Compound & System & Functional & Remark & gas-phase electronic contribution to the activation free energy at 25 °C [kJ mol⁻¹] & Implicit solvation term in ΔG‡ (25 °C) [kJ mol⁻¹] & Zero-point correction to the Gibbs free energy barrier at 25 °C [kJ mol⁻¹] & Thermal contribution to the activation enthalpy (excluding zero-point energy) at 25 °C [kJ mol⁻¹] & Entropic component of the activation free energy (−TΔS, 25 °C) [kJ mol⁻¹] \\
\hline
aqueous cleavage of the Ti-O bond of Ti(OH)3-OSi(OH)3 (a cluster model of a silicate of Ti) by acid hydrolysis with H3O⁺ & 3 further explicit waters, etchant at 1 mol/L, hydrolysis & ωB97M-V/SMD//B3LYP-D4 & this method missed its lab check; the metal has fewer neighbors than in many solids, so may react far more easily than its film; the metal may hold too few waters; ωB97M-V's barriers on metals are below measured ones; forms with a further bridge, which can be much lower, were left out & -75.9 & 25.3 & 18.2 & -7.5 & 72.2 \\
aqueous-phase reaction in which peroxyacetic acid oxidizes the Ge-Ge bond of the germanium model cluster Ge(GeH$_{3}$)(OH)$_{2}$-GeH$_{3}$ & 3 further explicit waters, etchant at 1 mol/L, multistep oxidation & ωB97M-V/SMD//B3LYP-D4 & this method missed its lab check; ωB97M-V's barriers for Ge and SiGe are far above those from measured etch rates & 25.8 & 24.4 & 6.1 & -4.2 & 64.1 \\
the aqueous cleavage of the Ti-O bond of Ti(OH)3-OSi(OH)3 (a cluster model of a silicate of Ti) by water & 3 further explicit waters, in pure water, hydrolysis & ωB97M-V/SMD//B3LYP-D4 & this method missed its lab check; the metal has fewer neighbors than in many solids, so may react far more easily than its film; the metal may hold too few waters; ωB97M-V's barriers on metals are below measured ones; forms with a further bridge, which can be much lower, were left out & 33.7 & 5.4 & -6.7 & -0.7 & 0.3 \\
aqueous reaction Zn(OH)(H$_{2}$O)$_{2}$-OZn(OH)(H$_{2}$O)$_{2}$ + NH$_{3}$ (Zn-O scission, cluster model of In, Ga, Zn or Sn oxide, e.g. IGZO, ITO) & 3 further explicit waters, etchant at 1 mol/L, a path on which the metal first binds the new group & ωB97M-V/SMD//B3LYP-D4 & this method missed its lab check; the metal has fewer neighbors than in many solids, so may react far more easily than its film; the metal may hold too few waters; ωB97M-V's barriers on metals are below measured ones; forms with a further bridge, which can be much lower, were left out & 65.8 & -21.2 & -7.7 & 0.5 & -1.2 \\
HF$_{2}$⁻-induced splitting of the B–O bond in the borosilicate glass model BF$_{2}$-OSi(OH)$_{3}$ under aqueous conditions & 3 further explicit waters, etchant at 1 mol/L, associative path & ωB97M-V/SMD//B3LYP-D4 & this method missed its lab check; rough, as its top isn't a saddle; a lower path may exist & 149.6 & -23.0 & -6.1 & 4.6 & -12.7 \\
the aqueous cleavage of the Ge-H bond of Ge(GeH3)2(OH)-H (a cluster model of germanium) by HF2⁻ & 3 further explicit waters, etchant at 1 mol/L, associative path & ωB97M-V/SMD//B3LYP-D4 & this method missed its lab check; ωB97M-V's barriers for Ge and SiGe are far above those from measured etch rates & -0.1 & 57.7 & 3.4 & 0.3 & 55.0 \\
splitting of Si(OH)$_{3}$–CH$_{3}$ (a cluster mimicking low-k organosilica) at the Si–C bond by H$_{3}$PO$_{4}$ under aqueous conditions & 3 further explicit waters, etchant at 1 mol/L, dissociative path & ωB97M-V/SMD//B3LYP-D4 & this method missed its lab check & 11.9 & 103.2 & 0.1 & -4.4 & 62.4 \\
wet-chemical oxidation of the Si-H bond in Si(OH)$_{3}$-H with an aqueous H$_{2}$O$_{2}$ solution & 3 further explicit waters, etchant at 1 mol/L, multistep oxidation & ωB97M-V/SMD//B3LYP-D4 & this method missed its lab check & 8.3 & 59.0 & 4.5 & -6.1 & 62.6 \\